DFT results

r²SCAN predicts that Ta6MnRu5 in Immm has a V_zz at the Mn nucleus of 0.20 ×10²¹ V/m², an EFG asymmetry parameter η at the Mn site of 0.58, a magnitude of the Mn quadrupole coupling constant of 1.58 MHz and a max. NQR freq. (Mn) of 0.449 MHz. r2SCAN+rVV10 gives Bi₂Sc₂Rb₂S in I4/mmm a V_zz at the Rb nucleus of -1.46 ×10²¹ V/m², an EFG asymmetry parameter η at the Rb site of 0.00, a magnitude of the Rb quadrupole coupling constant of 4.71 MHz, a max. NQR freq. (Rb) of 2.35 MHz, a V_zz at the Sc nucleus of -3.95 ×10²¹ V/m² and an EFG asymmetry parameter η at the Sc site of 0.79. r²SCAN predicts that Ti5Rh6Ge in P2/m has a V_zz at the Ge nucleus of 3.27 ×10²¹ V/m², an EFG asymmetry parameter η at the Ge site of 0.56, a magnitude of the Ge quadrupole coupling constant of 15.5 MHz and a max. NQR freq. (Ge) of 2.52 MHz. r²SCAN gives AlAg₄Mg₅ in P4/mmm a V_zz at the Al nucleus of -0.41 ×10²¹ V/m², an EFG asymmetry parameter η at the Al site of 0.00, a magnitude of the Al quadrupole coupling constant of 1.44 MHz and a max. NQR freq. (Al) of 0.431 MHz. r²SCAN predicts that Pd₄MgSc₃ in R-3m has a V_zz at the Mg nucleus of 0.00 ×10²¹ V/m². r2SCAN+rVV10 predicts that AlNa₃Se₃ in P2₁/c has a V_zz at the Al nucleus of 1.47 ×10²¹ V/m², an EFG asymmetry parameter η at the Al site of 0.66, a magnitude of the Al quadrupole coupling constant of 5.22 MHz and a max. NQR freq. (Al) of 1.46 MHz. r²SCAN predicts that Sr2RhInN in P4/mmm has a V_zz at the In nucleus of -4.03 ×10²¹ V/m², an EFG asymmetry parameter η at the In site of 0.00, a magnitude of the In quadrupole coupling constant of 75.3 MHz, a max. NQR freq. (In) of 12.5 MHz, a V_zz at the N nucleus of -3.97 ×10²¹ V/m² and an EFG asymmetry parameter η at the N site of 0.00. r2SCAN+rVV10 predicts that germanium monoselenide in R-3m has a V_zz at the Ge nucleus of -6.10 ×10²¹ V/m², an EFG asymmetry parameter η at the Ge site of 0.00, a magnitude of the Ge quadrupole coupling constant of 28.9 MHz, a max. NQR freq. (Ge) of 4.81 MHz, a V_zz at the Se nucleus of -8.92 ×10²¹ V/m² and an EFG asymmetry parameter η at the Se site of 0.00. r2SCAN+rVV10 gives C₂₂H₄₀N₆NiO₂ in P-1 a V_zz at the Ni nucleus of 4.43 ×10²¹ V/m², an EFG asymmetry parameter η at the Ni site of 0.23, a magnitude of the Ni quadrupole coupling constant of 17.4 MHz, a max. NQR freq. (Ni) of 8.76 MHz, a V_zz at the O nucleus of 10.7 ×10²¹ V/m² and an EFG asymmetry parameter η at the O site of 0.05. r²SCAN gives Zn₃FrF₉ in P6/mmm a V_zz at the Fr nucleus of 13.4 ×10²¹ V/m², an EFG asymmetry parameter η at the Fr site of 0.00, a V_zz at the Zn nucleus of 1.47 ×10²¹ V/m², an EFG asymmetry parameter η at the Zn site of 0.68, a magnitude of the Zn quadrupole coupling constant of 4.35 MHz and a max. NQR freq. (Zn) of 1.21 MHz. r²SCAN predicts that CaSrB₁₂ in Fm-3m has a V_zz at the Sr nucleus of 0.00 ×10²¹ V/m², a V_zz at the Ca nucleus of 0.00 ×10²¹ V/m², a V_zz at the B nucleus of -1.16 ×10²¹ V/m², an EFG asymmetry parameter η at the B site of 0.04, a magnitude of the B quadrupole coupling constant of 1.14 MHz and a max. NQR freq. (B) of 0.571 MHz. r2SCAN+rVV10 predicts that Au₂ZnI₄ in I-42m has a V_zz at the Zn nucleus of 1.59 ×10²¹ V/m², an EFG asymmetry parameter η at the Zn site of 0.00, a magnitude of the Zn quadrupole coupling constant of 4.68 MHz, a max. NQR freq. (Zn) of 1.40 MHz, a V_zz at the I nucleus of -27.8 ×10²¹ V/m² and an EFG asymmetry parameter η at the I site of 0.28.